amorphous SiO2 with 4.1 OH/nm², tris(dimethylamino)silane adsorbed on a full inhibitor layer of (dimethylamino)trimethylsilane (bound by SiMe3(NMe2) + H* → SiC3H9* + C2H7N; 2.8 per nm²), 1.45 nm² surface unit cell | HSE06-D3(BJ)//r2SCAN+rVV10 (remark: not checked against measurements; one patch of a glass that a learned potential made; the slab has a lower form) | adsorption energy of the intact molecule, negative when bound -0.67 eV
amorphous HfO2 with 6.7 OH/nm², TiCl4 adsorbed, 1.19 nm² surface unit cell | HSE06-D3(BJ)//r2SCAN+rVV10 (remark: not checked against measurements; includes a surface proton's move; one patch of a glass that a learned potential made; the adsorbed molecule has a nearly broken bond) | adsorption energy of the intact molecule, negative when bound -2.45 eV
bare copper(111), (cyclopentadienyl)trimethoxohafnium adsorbed, 0.88 nm² surface unit cell | rev-vdW-DF2//r2SCAN+rVV10 (remark: this method missed its lab check on desorption) | adsorption energy of the intact molecule, negative when bound -0.82 eV
bare cobalt(0001), bis(cyclopentadienyl)cobalt adsorbed on a full inhibitor layer of acetylacetone (enol) (bound by Hacac → C5H7O2* + ½ H2; 2.7 per nm²), 1.47 nm² surface unit cell | rev-vdW-DF2//r2SCAN+rVV10 (remark: not checked against measurements) | adsorption energy of the intact molecule, negative when bound -0.59 eV
NH2/NH-terminated amorphous Si3N4 (4.3 NH2/nm², 4.3 NH/nm²), bis(cyclopentadienyl)dimethylhafnium adsorbed, 1.16 nm² surface unit cell | ωB97M-V//r2SCAN+rVV10 (remark: not checked against measurements; one patch of a glass that a learned potential made; the slab has a lower form) | adsorption energy of the intact molecule, negative when bound -0.98 eV
bare ruthenium(0001), isopropanol adsorbed, 1.01 nm² surface unit cell | optB88-vdW//r2SCAN+rVV10 (remark: not checked against measurements) | adsorption energy of the intact molecule, negative when bound -0.94 eV
bare TiN(100), HfCl4 adsorbed on a full inhibitor layer of 3-hexyne (bound by hexyne → C6H9* + ½ H2; 2.8 per nm²), less one molecule per cell,, 1.78 nm² cell | optB88-vdW//r2SCAN+rVV10 (remark: not checked against measurements; its electronic state is in doubt) | adsorption energy of the intact molecule, negative when bound -1.84 eV
amorphous Al2O3 with 7.2 OH per nm², MoCl5 adsorbed on a full inhibitor layer of butanoic acid (bound by nPrCOOH + OH* → C4H7O2* + H2O; 4.5 per nm²), 1.11 nm² cell | optB88-vdW//r2SCAN+rVV10 (remark: not checked against measurements; one patch of a glass that a learned potential made; the slab has a lower form) | adsorption energy of the intact molecule, negative when bound -0.75 eV
Cu native-oxide surrogate, Cu2O(100) with 5.6 bridging OH per square nanometer, H2 adsorbed on a full inhibitor layer of 3-hexyne (bound by hexyne + H* → C6H11*; 2.8 per nm²), 1.43 nm² surface unit cell | HSE06-D3(BJ)//r2SCAN+rVV10 (remark: r2SCAN+rVV10 missed its lab check on layers' densities and losses) | adsorption energy of the intact molecule, negative when bound -0.05 eV
bare tungsten(110), MoCl5 adsorbed on a full inhibitor layer of butyltrihydroxysilane (bound by Si(nBu)(OH)3 → SiC4H11O3* + ½ H2; 5.4 per nm²), 1.48 nm² surface unit cell | r2SCAN+rVV10 (remark: not checked against measurements; the adsorbed precursor is ionized, so this holds only at about one per cell) | adsorption energy of the intact molecule, negative when bound -1.87 eV
bare molybdenum(110), MoOCl4 adsorbed on a full inhibitor layer of butylphosphonic acid (bound by BuPO3H2 → PC4H10O3* + ½ H2; 5.9 per nm²), less one molecule per cell,, 1.54 nm² surface unit cell | optB88-vdW//r2SCAN+rVV10 (remark: not checked against measurements; the adsorbed precursor is ionized, so this holds only at about one per cell; the reference layer relaxed to a lower form) | adsorption energy of the intact molecule, negative when bound -2.47 eV